Calculated properties

Task: estimate the rev-vdW-DF2 result for Nb3Te [Pm-3n].
Answer: density of states within about 0.4 eV of the Fermi level 0.524 states/eV per atom